Computed values

CdSnO2 in P4/nmm, no. 129 | LDA | calculated minimum vertical band gap 1.239 eV
In2AlSb3 in P3m1, no. 156, under uniaxial strain of +2% in the [11-20] direction | PBE0 | calculated minimum vertical band gap 1.620 eV
BaZnO2 in P3121, +1.5% biaxial strain in the (0001) plane | HSE06@PBE | calculated minimum vertical band gap 3.844 eV
In5Al2PAs6 in Imm2, no. 44, -1% isotropic strain within the (001) plane | PBEsol | calculated minimum vertical band gap 0.250 eV